Within r2SCAN+rVV10, a free-standing (101) slab of tetragonal (P42/nmc) ZrO2 with 8 cation layers (indices based on a 3.6 × 3.6 × 5.2 Å unit cell, F substituted for 4 O per 45 Å² on each face, 2 F per O removed) (remark: not checked against measurements; it may have no barrier to the lower form; only metastable) is found to have an eff. coordination no., cation layer 1 from the higher-vacuum-level side of 6.7, an eff. coordination no., cation layer 2 from the higher-vacuum-level side of 6.4, an eff. coordination no., cation layer 3 from the higher-vacuum-level side of 6.5, an eff. coordination no., cation layer 4 from the higher-vacuum-level side of 6.6, an eff. coordination no., cation layer 5 from the higher-vacuum-level side of 6.6 and an eff. coordination no., cation layer 6 from the higher-vacuum-level side of 6.4.
the reaction Ru(C2H5)Cp(CO)2(g) + 2 CH3OH(g) → Ru(s) + 7/2 C2H4(g) + 2 HCHO(g) + 2 CO(g) was studied in RPBE//rev-vdW-DF2 (remark: this method missed its lab check, putting depositions too far uphill), where its electronic energy of reaction equals 3.98 eV, its ΔrG at 200 °C, pi = 1 bar for every gas equals 0.19 eV, its ΔrG at 300 °C, pi = 1 bar for every gas equals -0.50 eV and its ΔrG at 400 °C, pi = 1 bar for every gas equals -1.17 eV.
Ni (space group Fm-3m) (under [110] uniaxial tensile stress) was studied in DFT-PBEsol, where its effective elastic modulus of the slowest sound wave at tensile strain ε = 7.5% equals 8.9 GPa.
Within r2SCAN + one-dimensional multiphonon theory with HSE06 coupling, a selenium substitutional on carbon (Se_C) in 4H-SiC (C_h site, net magnetic moment 0 μB when the charge is +2 and 1 μB when it is +1) (remark: from an extrapolated curve; near or past the s-wave limit, so it only shows fast capture; such values missed their lab check badly, and real capture can be far faster) is found to have a σn (direct multiphonon, 300 K, q = +2) of 5.7e-13 cm².
The reaction O-H* + HfCp(NMe2)3 → O-Hf(C5H5)(NMe2)2* + HNMe2 (HfCp(NMe2)3 = (cyclopentadienyl)tris(dimethylamido)hafnium) on model SiOCH: methylated a-SiO2, 2.8 Si-CH3 nm⁻², 1.4 OH nm⁻² (cell footprint 1.45 nm²) was studied in r2SCAN+rVV10 (remark: this method missed its lab check on barriers; one patch of a glass that a learned potential made; the slab may have a lower form), where its transition-state energy relative to the adsorbed state equals 0.13 eV and its transition-state energy relative to the separated reactants equals -0.88 eV.
Within DFT-r2SCAN, Ni on Si's site in Si2N2O (space group Cmc21) (in its lowest form at each charge) (remark: the supercell may bias an open shell's anisotropy; not checked against measurements) is found to have a lowest principal value of the elastic dipole tensor for q = -2, EF = E_VBM (positive = expansive) of 8.5 eV, a middle principal elastic dipole moment at charge -2, Fermi level at VBM (sign convention: positive expands the crystal) of 11.6 eV and an elastic dipole tensor, max. principal value (q = -2, EF at VBM, > 0 for expansion) of 18.9 eV.
Within HSE06 on r2SCAN geometries, an In atom (bonded to 5 O; 2.50 Å from the defect) at interstitial H (charge -1; as a hydroxyl; nearest metals Zn at 2.3 Å, Zn at 2.3 Å, In at 2.5 Å, Zn at 2.6 Å and Zn at 2.6 Å) in amorphous In-Zn oxide (In:Zn = 1:5) (remark: such values missed their lab check, which had only other elements; a learned potential made the glass; it may ionize in a larger cell; metals trap two of the electrons, and in HSE06 such forms are almost never as stable as charge +1; includes a lasting rearrangement of the glass) is found to have a ¹¹⁵In NMR quadrupolar coupling parameter C_Q of 178 MHz.
The (10-10) surface of Pd2Si (space group P-62m) (outer planes as cut: Pd/Si/Pd/Pd at depths of 0.0/0.4/0.7/1.9 Å) was studied in optB88-vdW//rev-vdW-DF2 (remark: not checked against measurements), where its work function equals 4.88 eV. Measurements on Pd2Si (P-62m) find a work function of 5.1 eV (approximate mid-value of reported values).
Within r2SCAN ΔSCF on r2SCAN+rVV10 geometries, a B atom (bonded to 3 Cl, and to O of the surface) of intact adsorbed BCl3 on hydroxylated (0001) surface of α-Al2O3 with a bridging OH density of 15.3 nm⁻² (adsorbed at an areal density of 0.73/nm²) (remark: not checked against measurements; a bond of the surface opens) is found to have an EB(B 1s) − EB(B 1s of B bonded to 3 Cl in gas-phase BCl3) of -2.57 eV, a B 1s XPS shift due to initial-state effects, relative to B with 3 bonded Cl neighbors in BCl3 vapor of -1.44 eV and a B 1s BE shift due to final-state effects, referenced to B with 3 bonded Cl neighbors in BCl3 vapor of -1.13 eV.
Within HSE06-D3(BJ)//r2SCAN+rVV10, the etch step (*Ge)(*GeH)(*Si)SiF + HF(g) → (*Ge)(*GeH)SiF2 + *SiH (HF breaking the Si-Si back bond) on (2×1) Si0.5Ge0.5(100) with one hydrogen atom chemisorbed on each atom of the surface dimers (initial coordination shell of Si: F at 1.61 Å, Si at 2.36 Å, two Ge at 2.40 and 2.46 Å, rupture of the 2.36 Å bond, supercell area 1.22 nm²) (remark: r2SCAN+rVV10 missed its lab check on barriers; one random arrangement of the alloy) is found to have a ΔE‡ relative to the adsorbed reactants of 1.73 eV, a transition-state energy relative to the separated reactants of 1.40 eV and a reverse activation energy of 2.16 eV.
An arsenic substitutional on scandium (As_Sc) in cubic Sc2O3 (8a site, CN = 6 (O), d_avg = 2.12 Å) was studied in DD-RSH-CAM (remark: a further charge may be stable), where its most positive stable charge state equals 2 e and its lowest value of q among the stable charge states equals 0.00 e.
the gas-phase ligand exchange Pt(CH3)2(cod) + AlCl3 → Pt(CH3)(cod)Cl + Al(CH3)Cl2 (cod: 1,5-cyclooctadiene) was studied in r2SCAN-D4//ωB97X-D3(BJ) (remark: not checked against measurements; the saddle lies below the separated products; part of the path wasn't followed, so the barrier may be higher), where its Δ‡H at 298 K referenced to the separated reactants (singlet reaction path) equals -59.5 kJ/mol.
the isolated neutral Si–Hf diatomic system (lowest state found, impact parameter b = 0, vs. Ecm) was studied in scalar-relativistic MP2 (remark: not checked against measurements), where its classical turning point at 300 eV equals 0.790 Å and its classical turning point at 1000 eV equals 0.559 Å.
Within r2SCAN ΔSCF on r2SCAN+rVV10 geometries, a surface Rh atom (bonded to 9 Rh, and to O of the adsorbate; 0.1 Å above the adsorbate-free surface's top heavy atom; one of 2 alike) beside intact adsorbed RuO4 on clean Rh(111) (adsorbed at an areal density of 1.01/nm²) (remark: its lab check passed, but had no case like this; partly dissociated, with a bond stretched by over 18%; at best metastable, as a reacted form is lower) is found to have a binding energy of the Rh 3d5/2 photoemission line (zero at the Fermi level, calibrated using one measured line) of 307.21 eV, a XPS chemical shift of Rh 3d5/2 from the substrate component of -0.01 eV, a Rh 3d5/2 BE shift from the substrate line (initial-state part only) of -0.08 eV and a final-state component of the Rh 3d5/2 CLS (referenced to the substrate line) of 0.07 eV.
Within r2SCAN+rVV10, an F atom (in F4W; bonded to W, and to Si of the surface) of reacted WF6 (split into F4W (on N and Si) and 2 × F (on Si)) on clean β-Si3N4(0001) surface (adsorbed at an areal density of 0.67/nm²) (remark: the surface is metastable, as it has a lower form; other products may be lower) is found to have a F–W bond length of 2.10 Å, a distance from adsorbate F to the bonded surface Si atom of 1.70 Å and a vertical distance above the highest heavy atom of the adsorbate-free surface of 1.1 Å.
the splitting of Si(OSiH3)(OH)2-OSiH3 (model cluster for SiO2) at its Si–O bond by the OH⁻ anion together with the N(CH3)4⁺ cation in aqueous medium (associative route in 1 M pre-associated etchant with 3 extra explicit solvent waters) was studied in LC-ωPBE-D3(BJ)/SMD//B3LYP-D4 (remark: this method missed its lab check; the change with temperature is unreliable), where its log10 of the per-bond transition state theory rate in s⁻¹ at 80 °C with 1 M preformed etchant complex equals 3.3.